Relaxed structures from a DFT study of interstitial H near the interface of Si3N4 on the polar faces of GaN

They can include metastable forms and reference structures, such as a clean host or a free molecule. Learned potentials proposed many of the starting structures, and made any amorphous part.

A periodic cell (Ga75H22N146Si50, charge -1), relaxed in r2SCAN:
293
Lattice="11.4786 0 0 -0.4415 11.4701 0 -0.2932 -0.2245 23.9293" pbc="T T T"
H 7.234 10.312 0.014
N 10.161 1.232 0.437
N 0.034 6.628 0.535
N 9.184 4.402 0.679
N 1.689 0.436 0.826
N 6.995 1.964 0.788
N 3.842 2.715 0.832
N 0.764 3.567 0.828
N 6.133 4.978 0.757
N 3.062 5.775 0.845
N 2.171 8.858 0.814
N 10.539 9.637 0.767
N 4.306 11.092 0.776
N 8.302 7.355 0.916
N 5.265 8.078 0.879
N 7.417 10.406 1.001
Ga 8.738 2.498 1.256
Ga 10.134 7.841 1.337
Ga 9.233 10.973 1.311
Ga 3.376 0.902 1.449
Ga 0.404 1.68 1.354
Ga 5.696 3.17 1.408
Ga 10.951 4.873 1.414
Ga 4.754 6.262 1.408
Ga 1.789 7.029 1.353
Ga 0.844 10.185 1.372
Ga 6.532 0.275 1.453
Ga 2.586 4.088 1.459
Ga 7.847 5.559 1.454
Ga 6.997 8.617 1.55
Ga 3.919 9.338 1.484
N 0.354 1.748 3.322
N 8.799 2.504 3.267
N 10.967 4.832 3.327
N 1.697 7.09 3.33
N 10.105 7.847 3.291
N 0.819 10.129 3.34
N 9.221 10.941 3.283
N 6.537 0.198 3.401
N 3.484 0.951 3.39
N 5.659 3.261 3.363
N 2.572 4.003 3.396
N 7.876 5.545 3.367
N 4.819 6.32 3.372
N 6.999 8.618 3.449
N 3.913 9.367 3.397
Ga 1.687 0.462 3.969
Ga 10.095 1.234 3.995
Ga 7.016 1.997 3.967
Ga 3.904 2.737 4.026
Ga 0.804 3.514 3.998
Ga 9.214 4.268 3.985
Ga 6.104 5.032 4.019
Ga 3.028 5.808 3.978
Ga -0.049 6.603 4
Ga 8.345 7.335 4
Ga 2.125 8.863 4.006
Ga 10.533 9.649 3.961
Ga 7.463 10.428 4.011
Ga 5.228 8.087 4.058
Ga 4.346 11.156 4.059
N 1.699 0.49 5.919
N 7.013 1.986 5.932
N 0.81 3.522 5.948
N 9.221 4.274 5.932
N 3.029 5.806 5.931
N -0.063 6.583 5.932
N 8.323 7.339 5.924
N 2.131 8.878 5.941
N 10.534 9.647 5.905
N 10.099 1.217 5.955
N 3.909 2.75 5.97
N 6.116 5.034 5.955
N 5.221 8.101 5.987
N 7.466 10.413 5.959
N 4.346 11.158 5.998
Ga 6.567 0.203 6.607
Ga 3.452 0.972 6.618
Ga 0.385 1.741 6.622
Ga 8.773 2.489 6.593
Ga 5.679 3.246 6.594
Ga 2.58 4.03 6.599
Ga 10.985 4.805 6.605
Ga 7.887 5.553 6.563
Ga 4.785 6.304 6.601
Ga 1.712 7.089 6.581
Ga 10.09 7.87 6.563
Ga 7.001 8.624 6.579
Ga 3.879 9.369 6.632
Ga 0.82 10.18 6.575
Ga 9.236 10.897 6.634
N 8.773 2.489 8.542
N 5.679 3.239 8.543
N 7.876 5.551 8.497
N 4.796 6.29 8.545
N 1.736 7.068 8.5
N 10.039 7.865 8.464
N 6.979 8.629 8.52
N 0.86 10.262 8.486
N 6.562 0.186 8.563
N 3.474 0.989 8.57
N 0.391 1.757 8.592
N 2.586 4.02 8.555
N 10.998 4.819 8.55
N 3.855 9.351 8.566
N 9.261 10.872 8.591
Ga 9.22 4.303 9.128
Ga 8.321 7.35 9.106
Ga 5.212 8.096 9.144
Ga 10.103 1.202 9.2
Ga 7.004 1.974 9.186
Ga 3.91 2.762 9.213
Ga 0.83 3.54 9.238
Ga 6.133 5.02 9.156
Ga 3.015 5.808 9.189
Ga -0.055 6.682 9.166
Ga 7.479 10.389 9.191
Ga 4.317 11.129 9.17
Ga 1.724 0.48 9.258
Ga 2.019 8.865 9.256
Ga 10.67 9.586 9.303
H 0.319 8.494 9.942
N 8.366 7.384 11.031
N 10.066 1.253 11.141
N 9.197 4.335 11.056
N 6.15 4.995 11.108
N 3.01 5.808 11.141
N -0.065 6.583 11.099
N 5.264 8.052 11.083
N 4.292 11.105 11.109
N 6.997 1.964 11.157
N 3.905 2.768 11.172
N 0.836 3.517 11.241
N 2.198 8.849 11.235
N 7.437 10.4 11.161
N 1.736 0.432 11.261
N 10.534 9.794 11.428
Ga 6.488 0.156 11.707
Ga 8.776 2.565 11.698
Ga 10.961 4.84 11.669
Ga 7.885 5.632 11.71
Ga 4.8 6.259 11.7
Ga 10.121 7.916 11.738
Ga 7.019 8.59 11.701
Ga 3.506 0.971 11.843
Ga 0.36 1.703 11.847
Ga 5.678 3.228 11.77
Ga 1.674 7.062 11.814
Ga 3.962 9.294 11.767
Ga 2.603 4.06 11.915
Ga 9.127 11.016 11.898
Ga 0.928 10.102 12.016
H 3.854 1.149 13.448
H 0.217 1.521 13.389
N 6.099 -0.028 13.54
N 8.935 2.944 13.559
N 10.791 5.18 13.607
N 8.08 5.769 13.636
N 5.01 6.098 13.602
N 10.003 7.8 13.643
N 6.991 8.274 13.598
N 2.947 4.264 13.8
N 1.408 7.117 13.752
N 4.075 8.673 13.768
N 5.575 3.137 13.857
N 9.008 0.002 13.957
H -0.021 4.514 14.024
N 1.586 9.811 13.982
H 6.546 3.375 14.092
Si 9.145 4.564 14.088
Si 8.408 7.41 14.149
Si 5.503 7.602 14.196
H 4.278 9.609 14.151
Si 4.555 4.642 14.347
Si -0.212 6.821 14.267
Si 5.551 1.309 14.539
H 0.442 2.645 14.456
Si 2.391 8.328 14.485
H 9.309 10.967 14.488
Si 6.944 11.173 14.624
Si 8.81 1.71 14.72
N 0.55 3.375 15.167
N 7.22 1.37 15.275
Si 2.173 3.89 15.265
Si 0.895 10.584 15.262
N 1.511 0.793 15.512
N 10.668 10.628 15.688
N 3.365 2.719 15.847
N 9.194 4.317 15.759
N 4.639 0.431 15.902
N 10.079 1.824 15.921
N 5.699 7.63 15.913
N 8.472 7.85 15.862
N 6.582 10.162 15.929
N -0.384 6.776 16.023
N 4.707 4.817 16.084
Si 10.605 3.446 16.178
N 2.805 8.027 16.182
Si -0.114 0.793 16.28
Si 3.013 1.158 16.281
H 9.046 5.112 16.366
N 1.952 5.237 16.401
Si 7.04 8.577 16.44
Si 9.809 7.575 16.898
Si 4.379 7.913 16.904
N 1.291 10.023 16.912
Si 5.264 10.85 16.915
H 6.406 2.03 17.043
Si 4.537 3.324 16.974
Si 3.45 5.379 17.199
Si 0.501 5.739 17.155
Si -0.361 10.189 17.307
N 4.252 9.561 17.54
N 11.07 4.196 17.618
Si 2.513 9.152 17.605
N 5.693 2.34 17.712
H 6.812 6.036 17.838
N 2.59 1.337 17.931
N 10.307 8.904 17.948
N -0.148 0.308 18.009
N 9.399 6.427 18.093
N 4.069 6.68 18.104
N 6.858 0.107 18.172
N 3.5 3.986 18.196
N 7.091 8.755 18.155
H 2.037 0.6 18.34
H 8.749 2.126 18.638
N 0.608 6.732 18.594
Si 7.928 5.981 18.795
Si 2.67 2.719 18.933
Si 7.374 10.348 18.88
Si 5.919 1.262 19.143
N 9.638 2.193 19.128
Si 10.061 3.874 19.053
N 8.354 4.415 19.334
N 2.111 8.835 19.343
Si 10.361 0.674 19.422
Si 10.568 6.5 19.375
N 8.979 10.659 19.51
Si 10.113 9.284 19.648
Si 6.504 8.114 19.719
Si 4.28 6.264 19.824
N 4.978 -0.073 19.949
Si 1.608 7.255 19.945
N 1.293 3.016 19.96
N 3.804 2.293 20.125
N 10.926 4.965 20.078
N 5.431 4.89 20.164
N 7.5 6.85 20.249
N 2.569 5.846 20.274
N 9.903 7.759 20.323
N 4.897 7.911 20.274
N 6.64 9.744 20.317
N 6.398 2.463 20.362
Si 7.115 4.025 20.434
N 2.143 0.307 20.51
Si 1.123 4.641 20.61
N -0.026 9.878 20.603
Si 1.721 10.052 20.586
Si 3.777 0.732 20.794
Si 4.895 3.358 20.751
Si 4.783 9.728 20.802
N 10.99 0.926 21.137
Si 1.131 1.588 21.052
H -0.384 10.694 21.116
Si 8.696 7.362 21.471
H 0.17 8.224 21.524
N 0.709 7.359 21.565
N 3.141 9.868 21.678
Si 7.263 10.087 21.915
N 8.365 0.278 22.146
N 7.365 4.29 22.17
N 0.775 4.822 22.318
N 8.207 8.738 22.317
N 4.519 3.631 22.409
N 9.547 6.017 22.36
N 5.533 10.142 22.402
H 7.567 0.812 22.515
N 4.081 0.933 22.469
Si 9.805 1.253 22.502
N 1.678 2.296 22.532
N 10.123 3.028 22.514
H 5.501 6.112 22.556
Si -0.161 6.23 22.649
Si 8.97 4.387 22.835
Si 5.789 4.715 22.94
Si 3.431 2.401 23.043
Si 0.383 3.346 23.039
Si 4.055 10.823 22.959
H 1.938 8.631 23.722
H 10.172 9.398 23.675
H 7.951 7.284 23.835
H 5.009 7.907 23.789

A periodic cell (Ga75H22N146Si50, charge -1), relaxed in r2SCAN:
293
Lattice="11.4786 0 0 -0.4415 11.4701 0 -0.2932 -0.2245 23.9293" pbc="T T T"
H 7.239 10.309 0.008
N 10.166 1.234 0.436
N 0.041 6.629 0.541
N 9.192 4.404 0.682
N 1.69 0.442 0.82
N 6.999 1.976 0.774
N 3.842 2.718 0.839
N 0.765 3.569 0.84
N 6.131 4.983 0.761
N 2.18 8.854 0.823
N 10.549 9.637 0.763
N 4.301 11.092 0.777
N 3.061 5.779 0.865
N 8.308 7.352 0.911
N 5.266 8.078 0.883
N 7.419 10.409 0.995
Ga 8.741 2.497 1.261
Ga 10.14 7.842 1.339
Ga 9.239 10.971 1.307
Ga 6.53 0.285 1.435
Ga 0.405 1.678 1.368
Ga 5.698 3.173 1.412
Ga 10.955 4.878 1.431
Ga 4.754 6.267 1.426
Ga 1.788 7.032 1.379
Ga 0.856 10.188 1.368
Ga 3.372 0.905 1.459
Ga 2.587 4.091 1.475
Ga 7.849 5.556 1.452
Ga 7.002 8.615 1.542
Ga 3.926 9.338 1.499
N 0.355 1.741 3.34
N 8.802 2.495 3.27
N 10.97 4.838 3.346
N 10.114 7.846 3.286
N 0.845 10.13 3.329
N 9.229 10.936 3.271
N 6.523 0.214 3.371
N 3.475 0.955 3.402
N 5.655 3.263 3.365
N 2.571 4.008 3.413
N 7.876 5.53 3.358
N 4.82 6.326 3.391
N 1.693 7.092 3.358
N 7.013 8.613 3.436
N 3.926 9.364 3.414
Ga 10.557 9.65 3.946
Ga 1.686 0.452 3.992
Ga 10.092 1.217 4.015
Ga 7.014 1.999 3.965
Ga 3.903 2.739 4.033
Ga 0.802 3.511 4.01
Ga 9.214 4.26 3.988
Ga 6.106 5.033 4.024
Ga 3.028 5.815 3.998
Ga -0.059 6.615 4.042
Ga 8.356 7.321 3.99
Ga 2.135 8.866 4.025
Ga 7.45 10.44 3.975
Ga 5.258 8.092 4.082
Ga 4.348 11.162 4.056
N 7.003 2.007 5.932
N 9.223 4.247 5.937
N 8.335 7.261 5.891
N 10.624 9.667 5.863
N 7.395 10.476 5.885
N 1.699 0.474 5.96
N 10.088 1.177 5.974
N 3.902 2.751 5.982
N 0.806 3.512 5.963
N 6.106 5.029 5.963
N 3.026 5.816 5.959
N -0.086 6.609 5.984
N 5.279 8.11 6.011
N 2.164 8.876 5.971
N 4.331 11.171 5.998
Ga 6.55 0.226 6.584
Ga 3.446 0.975 6.625
Ga 0.363 1.72 6.625
Ga 8.777 2.463 6.589
Ga 5.672 3.252 6.597
Ga 2.575 4.032 6.602
Ga 10.977 4.808 6.593
Ga 7.887 5.529 6.551
Ga 4.8 6.323 6.603
Ga 1.699 7.096 6.597
Ga 10.024 7.963 6.633
Ga 7.129 8.66 6.61
Ga 3.93 9.367 6.614
Ga 0.84 10.157 6.604
Ga 9.192 10.783 6.64
H 8.776 9.141 7.244
N 8.764 2.508 8.548
N 7.888 5.574 8.499
N 1.732 7.088 8.544
N 6.554 0.197 8.558
N 3.452 0.971 8.584
N 0.401 1.734 8.606
N 5.673 3.241 8.552
N 2.584 4.02 8.564
N 11.002 4.785 8.553
N 4.791 6.286 8.555
N 10.153 7.875 8.61
N 6.956 8.618 8.578
N 3.889 9.362 8.559
N 0.821 10.154 8.59
N 9.231 10.958 8.631
Ga 9.21 4.311 9.128
Ga 8.344 7.372 9.124
Ga 10.098 1.252 9.215
Ga 7.002 1.978 9.186
Ga 3.904 2.754 9.217
Ga 0.841 3.514 9.242
Ga 6.14 5.025 9.155
Ga 3.023 5.801 9.199
Ga -0.031 6.588 9.158
Ga 5.219 8.08 9.158
Ga 2.132 8.864 9.221
Ga 7.457 10.393 9.188
Ga 4.328 11.142 9.172
Ga 1.71 0.443 9.283
Ga 10.544 9.68 9.281
N 9.204 4.344 11.06
N 6.15 4.989 11.113
N -0.042 6.626 11.084
N 8.351 7.378 11.05
N 5.24 8.046 11.101
N 4.284 11.096 11.116
N 10.076 1.259 11.163
N 6.999 1.962 11.163
N 3.903 2.761 11.178
N 0.836 3.528 11.248
N 3.013 5.801 11.152
N 2.148 8.835 11.188
N 7.435 10.397 11.169
N 1.728 0.432 11.28
N 10.565 9.745 11.333
Ga 6.485 0.154 11.716
Ga 8.777 2.571 11.707
Ga 10.967 4.864 11.662
Ga 7.879 5.627 11.719
Ga 4.803 6.251 11.711
Ga 10.102 7.897 11.731
Ga 7.001 8.589 11.703
Ga 5.677 3.223 11.771
Ga 1.687 7.05 11.825
Ga 3.933 9.286 11.756
Ga 3.503 0.968 11.858
Ga 0.362 1.718 11.867
Ga 2.608 4.055 11.925
Ga 9.137 11.003 11.855
Ga 0.931 10.105 12.011
H 0.229 1.531 13.408
N 6.101 -0.023 13.548
H 3.823 1.137 13.452
N 8.942 2.952 13.564
N 10.795 5.197 13.599
N 8.083 5.776 13.642
N 5.014 6.099 13.61
N 10.003 7.818 13.636
N 6.987 8.282 13.601
N 2.953 4.269 13.804
N 1.409 7.123 13.753
N 4.061 8.678 13.757
N 9.022 -0.004 13.945
N 5.58 3.135 13.865
H -0.013 4.533 14.016
N 1.575 9.812 13.97
H 6.552 3.377 14.092
Si 9.15 4.573 14.091
Si 8.405 7.419 14.15
H 4.268 9.617 14.134
Si 5.499 7.607 14.198
Si -0.214 6.835 14.268
Si 4.561 4.643 14.356
H 0.446 2.658 14.452
Si 2.389 8.333 14.49
H 9.321 10.965 14.485
Si 5.575 1.315 14.556
Si 6.956 11.17 14.621
Si 8.826 1.709 14.716
N 0.553 3.39 15.162
N 7.241 1.369 15.276
Si 2.177 3.898 15.27
Si 0.897 10.592 15.259
N 1.519 0.799 15.511
N 10.672 10.636 15.686
N 9.204 4.327 15.76
N 4.649 0.442 15.906
N 10.091 1.83 15.918
N 3.368 2.728 15.852
N 5.697 7.641 15.912
N 8.474 7.857 15.861
N 6.59 10.167 15.931
N -0.382 6.785 16.022
N 4.713 4.822 16.09
Si 10.613 3.453 16.178
N 2.806 8.035 16.181
Si -0.106 0.799 16.284
Si 3.019 1.166 16.283
H 9.056 5.12 16.369
N 1.957 5.247 16.402
Si 7.041 8.582 16.443
Si 9.81 7.581 16.901
Si 4.379 7.92 16.907
N 1.293 10.025 16.905
Si 5.271 10.857 16.919
Si 4.54 3.331 16.98
H 6.417 2.042 17.054
Si 3.453 5.385 17.204
Si 0.505 5.746 17.156
Si -0.359 10.194 17.306
N 4.253 9.569 17.539
N 11.077 4.202 17.618
Si 2.515 9.16 17.608
N 5.698 2.348 17.717
H 6.817 6.038 17.839
N 2.592 1.343 17.931
N 10.309 8.91 17.947
N -0.143 0.312 18.009
N 9.402 6.43 18.093
N 4.07 6.688 18.105
N 6.859 0.113 18.174
N 3.5 3.992 18.2
N 7.092 8.76 18.157
H 2.043 0.605 18.344
N 0.611 6.74 18.593
H 8.748 2.131 18.652
Si 7.931 5.984 18.798
Si 2.673 2.723 18.938
Si 7.376 10.353 18.882
N 9.645 2.198 19.125
Si 10.066 3.879 19.055
Si 5.919 1.268 19.15
N 8.359 4.419 19.338
N 2.111 8.842 19.342
Si 10.366 0.679 19.426
Si 10.573 6.504 19.376
N 8.982 10.665 19.508
Si 10.114 9.29 19.65
Si 6.508 8.119 19.723
Si 4.283 6.268 19.828
Si 1.611 7.26 19.948
N 4.979 -0.07 19.95
N 1.299 3.02 19.965
N 3.815 2.294 20.121
N 10.932 4.97 20.079
N 5.434 4.894 20.165
N 7.504 6.854 20.25
N 2.572 5.852 20.276
N 9.906 7.764 20.321
N 4.9 7.916 20.276
N 6.643 9.749 20.318
N 6.404 2.467 20.367
Si 7.12 4.031 20.441
N 2.145 0.314 20.511
Si 1.128 4.645 20.617
N -0.024 9.883 20.603
Si 1.722 10.058 20.588
Si 3.779 0.735 20.798
Si 4.899 3.362 20.756
Si 4.785 9.733 20.805
N 10.993 0.929 21.138
Si 1.133 1.593 21.059
H -0.383 10.698 21.117
Si 8.701 7.366 21.474
H 0.171 8.226 21.525
N 0.712 7.362 21.565
N 3.142 9.872 21.677
Si 7.264 10.094 21.917
N 8.366 0.285 22.145
N 7.369 4.298 22.175
N 0.78 4.825 22.324
N 8.211 8.746 22.313
N 4.519 3.634 22.411
N 9.553 6.022 22.362
N 5.532 10.146 22.402
H 7.571 0.819 22.517
N 4.082 0.937 22.472
Si 9.808 1.257 22.508
N 1.68 2.3 22.537
N 10.128 3.032 22.515
H 5.5 6.115 22.556
Si -0.155 6.233 22.657
Si 8.976 4.391 22.841
Si 5.788 4.719 22.946
Si 0.385 3.349 23.05
Si 4.052 10.825 22.963
Si 3.432 2.403 23.051
H 1.955 8.613 23.732
H 10.184 9.397 23.671
H 7.959 7.273 23.83
H 4.999 7.901 23.792

A periodic cell (Ga75H22N146Si50, charge +1), relaxed in r2SCAN:
293
Lattice="11.4786 0 0 -0.4415 11.4701 0 -0.2932 -0.2245 23.9293" pbc="T T T"
H 7.241 10.313 0.019
N 10.159 1.224 0.444
N 0.03 6.62 0.542
N 9.181 4.393 0.68
N 1.684 0.423 0.846
N 6.991 1.958 0.801
N 3.836 2.705 0.839
N 0.762 3.554 0.833
N 6.126 4.973 0.759
N 2.164 8.852 0.824
N 10.535 9.627 0.782
N 4.3 11.086 0.784
N 3.056 5.766 0.859
N 8.298 7.347 0.922
N 5.256 8.073 0.885
N 7.416 10.402 1.009
Ga 8.737 2.488 1.244
Ga 1.786 7.023 1.347
Ga 10.13 7.829 1.334
Ga 9.23 10.966 1.311
Ga 6.525 0.267 1.446
Ga 0.4 1.67 1.354
Ga 5.688 3.164 1.4
Ga 10.947 4.861 1.403
Ga 7.84 5.547 1.442
Ga 4.75 6.255 1.403
Ga 0.838 10.173 1.38
Ga 3.371 0.894 1.452
Ga 2.58 4.077 1.457
Ga 6.99 8.612 1.539
Ga 3.912 9.333 1.487
N 0.353 1.725 3.339
N 8.795 2.487 3.27
N 10.964 4.808 3.323
N 1.7 7.084 3.337
N 10.1 7.828 3.306
N 9.219 10.924 3.299
N 6.532 0.185 3.404
N 3.469 0.936 3.408
N 5.649 3.246 3.364
N 2.567 3.993 3.403
N 7.867 5.526 3.362
N 4.813 6.309 3.377
N 6.99 8.61 3.447
N 3.902 9.356 3.411
N 0.808 10.11 3.362
Ga 7.009 1.985 3.95
Ga 1.678 0.436 3.983
Ga 10.09 1.222 3.989
Ga 3.897 2.724 4.018
Ga 0.803 3.493 3.986
Ga 9.208 4.253 3.965
Ga 6.094 5.015 4.005
Ga 3.025 5.797 3.969
Ga -0.04 6.573 3.969
Ga 8.325 7.314 3.968
Ga 5.222 8.075 4.047
Ga 2.117 8.853 4.016
Ga 10.526 9.631 3.961
Ga 7.455 10.417 4
Ga 4.342 11.147 4.051
N 7.005 1.974 5.928
N 0.813 3.487 5.948
N 9.213 4.26 5.923
N 3.021 5.796 5.941
N -0.043 6.532 5.912
N 8.299 7.311 5.907
N 10.518 9.6 5.946
N 1.683 0.433 5.971
N 10.095 1.2 5.967
N 3.897 2.731 5.973
N 6.102 5.016 5.95
N 5.219 8.09 5.987
N 2.119 8.869 5.977
N 7.464 10.403 5.966
N 4.346 11.148 6
Ga 10.079 7.778 6.438
Ga 7.867 5.526 6.541
Ga 6.564 0.198 6.596
Ga 3.45 0.955 6.606
Ga 0.383 1.717 6.619
Ga 8.758 2.48 6.569
Ga 5.668 3.23 6.581
Ga 2.577 4.015 6.59
Ga 10.983 4.758 6.571
Ga 4.782 6.291 6.588
Ga 1.713 7.073 6.576
Ga 6.997 8.616 6.56
Ga 3.889 9.364 6.609
Ga 0.791 10.131 6.619
Ga 9.227 10.886 6.611
N 10.05 7.665 8.394
N 8.745 2.513 8.527
N 5.668 3.235 8.536
N 10.996 4.765 8.53
N 7.861 5.549 8.483
N 4.79 6.292 8.54
N 1.719 7.097 8.527
N 6.998 8.637 8.513
H 10.282 8.647 8.481
N 6.565 0.189 8.564
N 3.477 0.977 8.568
N 0.395 1.724 8.605
N 2.58 4.022 8.554
N 3.883 9.361 8.553
N 0.815 10.165 8.626
N 9.234 10.922 8.605
Ga 9.2 4.312 9.121
Ga -0.016 6.546 9.13
Ga 8.272 7.323 9.111
Ga 5.228 8.086 9.136
Ga 10.067 1.302 9.2
Ga 6.986 1.981 9.189
Ga 3.909 2.766 9.216
Ga 0.844 3.514 9.244
Ga 6.118 5.01 9.153
Ga 3.021 5.803 9.195
Ga 2.138 8.856 9.246
Ga 7.449 10.396 9.215
Ga 4.335 11.139 9.179
Ga 1.773 0.5 9.289
Ga 10.674 10.182 9.595
N 9.203 4.357 11.044
N -0.057 6.659 11.041
N 8.358 7.399 11.017
N 10.063 1.254 11.143
N 6.148 4.997 11.104
N 3.007 5.814 11.14
N 5.253 8.056 11.072
N 4.281 11.102 11.114
N 6.996 1.973 11.156
N 3.902 2.771 11.169
N 0.831 3.541 11.241
N 2.149 8.849 11.197
N 7.439 10.408 11.179
N 1.726 0.442 11.269
N 10.568 9.814 11.452
Ga 6.473 0.171 11.725
Ga 8.77 2.588 11.702
Ga 10.963 4.883 11.656
Ga 7.876 5.638 11.716
Ga 4.801 6.26 11.707
Ga 10.097 7.912 11.731
Ga 7.002 8.596 11.709
Ga 5.673 3.231 11.783
Ga 1.682 7.061 11.823
Ga 3.947 9.29 11.761
Ga 3.504 0.984 11.872
Ga 0.356 1.73 11.865
Ga 2.61 4.065 11.93
Ga 9.082 11.058 11.981
Ga 0.993 10.132 12.099
H 3.742 1.122 13.448
H 0.211 1.504 13.395
N 6.11 0.014 13.555
N 8.95 2.959 13.552
N 10.801 5.21 13.582
N 8.091 5.786 13.627
N 5.019 6.106 13.6
N 10.003 7.829 13.622
N 6.99 8.285 13.59
N 1.405 7.139 13.739
N 4.069 8.685 13.746
N 2.956 4.283 13.799
N 5.584 3.14 13.867
N 9.033 0 13.957
H -0.007 4.543 14.003
N 1.592 9.825 13.985
H 6.555 3.392 14.09
Si 9.158 4.583 14.083
H 4.271 9.62 14.136
Si 8.407 7.428 14.152
Si 5.504 7.612 14.2
Si -0.212 6.845 14.27
Si 4.561 4.655 14.361
H 0.452 2.658 14.456
Si 2.399 8.332 14.495
H 9.332 10.978 14.519
Si 5.604 1.341 14.593
Si 6.958 11.183 14.635
Si 8.836 1.736 14.729
N 0.554 3.406 15.145
N 7.262 1.383 15.293
Si 2.179 3.908 15.268
Si 0.9 10.601 15.274
N 1.521 0.808 15.51
N 9.21 4.331 15.746
N 10.672 10.644 15.683
N 3.373 2.737 15.843
N 4.66 0.457 15.906
N 10.104 1.841 15.913
N 5.699 7.648 15.908
N 8.475 7.863 15.855
N 6.591 10.173 15.931
N -0.384 6.791 16.014
N 4.713 4.832 16.089
Si 10.622 3.464 16.176
N 2.81 8.037 16.174
Si -0.1 0.805 16.294
Si 3.024 1.177 16.283
H 9.041 5.112 16.368
N 1.956 5.256 16.395
Si 7.043 8.586 16.448
Si 9.808 7.583 16.903
Si 4.382 7.923 16.909
N 1.29 10.022 16.905
Si 5.272 10.861 16.929
Si 4.542 3.339 16.985
H 6.433 2.065 17.076
Si 3.449 5.391 17.206
Si 0.505 5.752 17.156
Si -0.365 10.194 17.309
N 4.25 9.573 17.533
N 11.08 4.208 17.615
Si 2.514 9.162 17.613
N 5.697 2.357 17.724
H 6.814 6.038 17.836
N 2.594 1.349 17.927
N 10.302 8.911 17.945
N -0.143 0.313 18.009
N 9.399 6.428 18.087
N 4.068 6.693 18.105
N 6.855 0.115 18.177
N 3.495 3.997 18.197
N 7.089 8.762 18.157
H 2.058 0.604 18.345
N 0.608 6.745 18.59
H 8.734 2.135 18.678
Si 7.928 5.983 18.795
Si 2.674 2.725 18.938
Si 7.374 10.355 18.887
N 9.647 2.199 19.122
Si 10.064 3.879 19.055
Si 5.912 1.268 19.158
N 8.357 4.418 19.335
N 2.111 8.842 19.342
Si 10.362 0.678 19.426
Si 10.569 6.505 19.375
N 8.981 10.665 19.507
Si 6.504 8.116 19.724
Si 10.111 9.288 19.652
Si 4.28 6.268 19.831
Si 1.608 7.26 19.947
N 4.979 -0.078 19.954
N 1.3 3.018 19.966
N 3.819 2.288 20.117
N 10.932 4.97 20.077
N 5.429 4.892 20.169
N 7.5 6.851 20.248
N 2.568 5.851 20.274
N 9.9 7.761 20.321
N 4.897 7.915 20.277
N 6.642 9.745 20.322
N 6.404 2.464 20.373
Si 7.117 4.03 20.436
N 2.144 0.31 20.507
Si 1.128 4.644 20.614
N -0.026 9.879 20.604
Si 1.719 10.055 20.59
Si 3.777 0.73 20.797
Si 4.898 3.357 20.757
Si 4.782 9.726 20.809
N 10.991 0.926 21.137
Si 1.132 1.587 21.054
H -0.385 10.694 21.119
Si 8.694 7.362 21.473
H 0.166 8.224 21.526
N 0.706 7.359 21.565
N 3.138 9.867 21.683
Si 7.262 10.084 21.921
N 8.364 0.276 22.147
N 7.362 4.295 22.174
N 0.776 4.819 22.323
N 8.207 8.736 22.326
N 4.514 3.628 22.413
N 9.547 6.016 22.363
N 5.531 10.137 22.411
H 7.561 0.82 22.485
N 4.079 0.93 22.474
Si 9.803 1.25 22.497
N 1.676 2.289 22.538
N 10.121 3.024 22.518
H 5.492 6.115 22.563
Si -0.163 6.227 22.646
Si 8.968 4.385 22.832
Si 5.783 4.716 22.937
Si 3.427 2.396 23.045
Si 0.381 3.341 23.039
Si 4.051 10.819 22.961
H 1.931 8.633 23.731
H 10.17 9.389 23.689
H 7.952 7.278 23.84
H 4.996 7.905 23.794
